CH2CHCHCH/Ru(0001); optB88-vdW//rev-vdW-DF2 (remark: the same calculation in rev-vdW-DF2 missed its lab check); E_f (vs. CH4(g), H2(g)) 2.72 eV
the reaction Al(Me-amd)I* → Al(Me-amd)* + I* on Al/Co-terminated CoAl(110), Me-amd: N,N'-dimethylacetamidinate; optB88-vdW//rev-vdW-DF2 (remark: this method puts whole depositions too far uphill; a bond is so stretched that an adsorbate may be little more than its pieces); ΔE_r (each adsorbed species calculated separately) -0.02 eV
wurtzite ZnO, Sn–H complex (Sn_Zn–H_i), charge +1, Cs symmetry; PBEsol at r2SCAN's lattice; H-O bond distance at the defect site 0.993 Å; d(H···O) from the defect H to the closest acceptor it faces 2.071 Å
baddeleyite-type HfO2, N interstitial, net spin 1 μB at charge 0 and 0 μB at charge -1; DFT-r2SCAN (remark: this method missed its lab check); E(0/-1) - E_VBM 1.85 eV; E_CBM - E(0/-1) 2.73 eV
As vacancy close to the interface between Al2O3 and the cation-terminated (001) surface of In0.5Ga0.5As, 7.9 Å into the In0.5Ga0.5As from interface 2, the lower cation-terminated (001) face of In0.5Ga0.5As against Al2O3, at a site bonded to 2 Ga + 2 In, Fermi level at the VBM of In0.5Ga0.5As, against grey As; DFT-HSE06 (remark: one site in one model; includes a wider rearrangement of the stack; not checked against measurements); E_f (q = -2) 4.73 eV
the first transition state in the aqueous cleavage of the Si-Si bond of SiH(SiH3)(OH)-SiH3 (a cluster model of silicon) by HF2⁻, 3 further explicit waters, etchant at 1 mol/L, associative path; at this point: Si-F forms and 2 H transfers; B3LYP-D4/C-PCM; Si–Si distance to the leaving group 2.391 Å; magnitude of the unstable-mode frequency 136 cm^-1; internuclear distance of the nascent Si–F bond 2.170 Å; angle between the forming bond and the leaving-group bond 179 degrees
near-interfacial O_i defect in an a-HfO2/a-InGaZnO4 stack, 1.4 Å into the amorphous InGaZnO4 from interface 1, bonded to 1 O at charge +2, bonded to 1 Ga + 3 Zn at charge -2; DFT-HSE06 (remark: one site in one model; includes a wider rearrangement of the stack; the defect moves or rebonds away from this site; not converged with the cell's size; this method missed its lab check); trap energy E_T − E_V for the +2/0 transition, with respect to the a-InGaZnO4 valence band 1.37 eV; E_CBM(a-InGaZnO4) − ε(+2/0) 1.26 eV; trap energy E_T − E_V for the +2/0 transition, with respect to the a-HfO2 valence band 1.11 eV; E_CBM(a-HfO2) − ε(+2/0) 4.44 eV
low-density a-InGaZnO4 model with ρ = 5.24 g·cm⁻³, O atom (bonded to 1 In, 1 Ga and 1 Zn at 1.82 to 2.09 Å), defect-free, quenched sample 7; HSE06 on r2SCAN geometries (remark: such values missed their lab check; a learned potential made the glass); oxygen-17 quadrupolar coupling C_Q 4.25 MHz
thermal atomic layer deposition of Mo on Mo(321) using Mo((CH3)3CN)2(N(CH3)2)2 followed by H2O, doses: 10 Pa for 2 s then 100 Pa for 10 s, with 5 s purges; a mean-field microkinetic model on r2SCAN+rVV10//rev-vdW-DF2 (worse than guessing on published processes) (remark: this model missed its lab check; every site acts as a step edge in the model; the model has no sink for the precursor's carbon, so any that stays limits growth; saturation is unsure, as dense layers rebuild the surface; self-limited growth); net number of Mo atoms deposited per unit area per cycle at 400 °C 0.79 atoms/nm²
polar Pca2₁ ZrO2 with cation-site Sc and anion-site F fractions of 6.25% and 3.12% respectively, stress-free, one quasi-random Zr30Sc2O62F2 cell, single domain, axis 1 the long one and 3 along the polarization as counted from fluorite; DFT-HSE06 (remark: not checked against measurements); piezoelectric strain constant d33 -1.4 pm/V; piezoelectric strain constant d31 -4.4 pm/V; piezoelectric strain constant d32 -2.5 pm/V; piezoelectric strain constant d15 -4.4 pm/V; piezoelectric strain constant d24 6.5 pm/V; film piezoelectric modulus d33,f under substrate clamping, along c -3.30 pm/V
gaseous Ru(EtCp)Me, name: (ethylcyclopentadienyl)(methyl)ruthenium; B2GP-PLYP-D3(BJ)//ωB97X-D3(BJ) (remark: not checked against measurements); IE_v 7.11 eV; adiabatic ionization energy 6.79 eV
SiOCH, modeled as methylated amorphous SiO2 with 2.8 Si-CH3 and 1.4 OH per nm², RuO4 adsorbed on a full inhibitor layer of octylphosphonic acid (bound by OctPO3H2 + OH* → PC8H18O3* + H2O; 0.7 per nm²), 1.45 nm² cell; r2SCAN+rVV10 (remark: not checked against measurements; one patch of a glass that a learned potential made; the slab may have a lower form); molecular ΔE_ads (negative for binding) -0.51 eV
the gas-phase dissociative electron attachment e⁻ + SnCl3(OSiH3) → SnCl3 + SiH3O⁻; r2SCAN-D4//ωB97X-D3(BJ) (remark: not checked against measurements); thermochemical threshold E_th(0 K) 0.45 eV
aqueous conversion of [Bi(H2PO4)(OH)(H2O)4]⁺ (pentagonal pyramidal, singlet, ligand bound by 1 phosphoryl O, protonated at phosphoryl O ×2) to [Bi(H2PO4)(OH)(H2O)3]⁺ (square pyramidal, singlet, ligand bound by 1 phosphoryl O, protonated at phosphoryl O ×2), balanced by liquid water; ligand, in any protonation state: phosphate; PBE0-D3(BJ)/SMD//B3LYP-D4 with no outer waters (remark: not checked against measurements); standard Gibbs energy difference (products − reactants) at 25 °C -2.9 kJ/mol
cyclo-CCCH(O)CHCHCH adsorption structure on Ir(211); RPBE//rev-vdW-DF2 (remark: the same calculation in rev-vdW-DF2 missed its lab check); E_form (ref. H2O(g), CH4(g), H2(g)) 8.66 eV
single Co atom on freestanding 1H-MoSe2 monolayer with one Se vacancy in the top Se layer; RPBE on r2SCAN+rVV10 geometries (remark: the same calculation in r2SCAN+rVV10 missed its lab check); adsorption energy at the most stable site, relative to the isolated atom (positive = bound) 3.19 eV; transition-state energy for penetration relative to the free atom -0.92 eV; energy at the global minimum site vs. adatom on the pristine sheet -1.61 eV; E_TS for penetration vs. adatom on the pristine sheet 0.66 eV
gaseous AuCl(NH3), name: amminechlorogold; ωB97M-V without VV10//ωB97X-D3(BJ); μ_tot 8.94 D
gas-phase reaction MoO2Br2 + SiH(OSiH3)3 → MoH(O)(OSi(OSiH3)3)Br2, second reactant: a molecular model of a hydride; surface modeled: silica; PBE0-D3(BJ)//ωB97X-D3(BJ) (remark: not checked against measurements); heat of reaction ΔH at 298 K -91.5 kJ/mol
thermal ALD of Rh on Rh(211) from Rh(CH2CHCH2)(CO)2, then O2, then H2, doses: 10 Pa for 2 s then 100 Pa for 10 s then 100 Pa for 10 s, with 5 s purges; a mean-field microkinetic model on r2SCAN+rVV10//rev-vdW-DF2 (worse than guessing on published processes) (remark: this model missed its lab check; every site acts as a step edge in the model; the precursor already loosens a ligand as it lands; the model has no sink for the precursor's carbon, so any that stays limits growth; no sign that the precursor is stable; saturation is unsure, as dense layers rebuild the surface; the slab's lower magnetic state isn't used); upper bound of the ALD temperature window, 50–400 °C scan 400 °C
pristine Cu(111), tetrakis(dimethylamido)zirconium adsorbed on a full inhibitor layer of butanethiol (bound by BuSH → C4H9S* + ½ H2; 6.1 per nm²), less one molecule per cell,, 1.48 nm² cell, gas at 10 Pa; transition-state theory on rev-vdW-DF2//r2SCAN+rVV10 (remark: not checked against measurements; with estimated vibrations); log10 of the equilibrium fractional coverage by the intact molecule at 250 °C, ignoring reactions -10.8
the gas-phase dissociative electron attachment e⁻ + Ti(vinyl)4 → Ti(vinyl)3⁻ (rearranged) + C2H3; PBE0-D3(BJ)//ωB97X-D3(BJ) (remark: not checked against measurements; a ground state's spin is unsure); thermochemical threshold E_th(0 K) 1.97 eV
2H-MoS2, C–Ti complex (C_S–Ti_Mo), 2H polytype, at the measured lattice, charge -1, Cs symmetry, local vibrational mode: the highest of 3; DFT-r2SCAN; ω_harm 651 cm^-1; harmonic LVM frequency (defect carbon as ¹³C instead of ¹²C) 629 cm^-1
Pbca ZrO2 doped with 6.25% Sc on the cation sublattice, with 1.56% charge-compensating plus 1.56% uncompensated vacancies on the O sublattice, stress-free, one quasi-random Zr30Sc2O62 cell; DFT (LDA) (remark: not checked against measurements); energy relative to the polar orthorhombic Pca2_1 phase -9.2 meV per formula unit
wurtzite AlN doped with 16.7% Ga on the cation sites, stress-free, one quasi-random Al40Ga8N48 cell; DFT-PBEsol; longitudinal wave velocity along the c axis at constant electric displacement 10.14 km/s
InAl7N8 (Cm), interstitial Ag, an ordered alloy; DFT-r2SCAN (remark: the spin is unsure; a lower state may be missing); number of unpaired electrons in the +1 charge state 0.0; number of unpaired electrons in the 0 charge state 1
CsCl-type RhAl(110) with an ordered adlayer of one H atom per primitive surface cell, primitive surface cell; LAK + Boltzmann transport (remark: the same calculation in r2SCAN missed its lab check on pure metals; the layer's order was imposed; the layer has no moiré or disorder to scatter from); non-specularity 1 − p of electron scattering (0 if specular) 0.095; thickness-normalized surface resistivity contribution, Δρ·t per surface, thick film, current-direction average 2.79 μΩ cm nm; (ρ − ρ_bulk)·d per surface of a thick film, current parallel to [001] 1.30 μΩ cm nm; (ρ − ρ_bulk)·d per surface of a thick film, current parallel to [1-10] 4.31 μΩ cm nm
SiO2/Si(001) interface, O atom (bonded to 1 B at 1.37 Å and 1 Si at 1.65 Å with an angle of 131°; bonded to the added B; 2.0 Å into the amorphous SiO2 from the interface) at a Si dangling bond (backed by three O) with B in place of the Si (charge 0; 3.3 Å into the amorphous SiO2 from the interface) in a stack; HSE06 ΔSCF (remark: atoms' shifts narrowly missed their lab check; one small model of the interface); O 1s CLS vs. the same atom with the defect absent 0.34 eV
an O vacancy near the interface of amorphous Al2O3 on bixbyite In2O3(001), 5.2 Å into the amorphous Al2O3 from interface 1; DFT-HSE06 (remark: one site in one model; shallow levels aren't counted; the defect moves or rebonds away from this site; a nearby site is lower; a lower state of another sort isn't counted; a lower structure may be missing); stable defect charge at E_F = 0, with E_F measured from the VBM of bixbyite In2O3 2 e; ground-state defect charge q for ε_F at the conduction-band minimum of In2O3 (bixbyite) 1 e
c-In2O3, N–H complex (N_O–H_i), charge 0, atom: N with 1 H at 1.03 Å, 4 In at 2.16 to 2.49 Å and 1 O at 2.79 Å, part of the defect; PBEsol ΔSCF on r2SCAN geometries (remark: such values missed their lab check); N 1s core-level binding energy shift relative to substitutional N on the O site in charge state -1 1.35 eV
reaction W((CH3)3CN)2* + O* → W(CH3C(CH2)(CH3)N)((CH3)3CN)* + OH* on W(110); RPBE//rev-vdW-DF2 (remark: this method puts whole depositions too far uphill; a ligand is bound by another atom than usual); ΔE_r (each adsorbed species calculated separately) 1.35 eV
tetragonal (P42/nmc) ZrO2 with Bi on 18.8% of the cation sites and compensating vacancies on 4.69% of the O sites, stress-free, one quasi-random Zr26Bi6O61 cell; r2SCAN+rVV10; unit-cell volume per cation site 34.83 Å3
β-Si3N4, C substituting for Si, charge 0, Cs symmetry, local vibrational mode: the highest of 3, in a phonon gap; DFT-r2SCAN (remark: its lab check passed, but had no case like this); harmonic vibrational frequency shift on substituting ¹³C for the defect's ¹²C -8.5 cm^-1; harmonic wavenumber shift Δν for ¹⁵N-for-¹⁴N substitution at one nitrogen atom 1.54 Å from the defect's carbon -4.4 cm^-1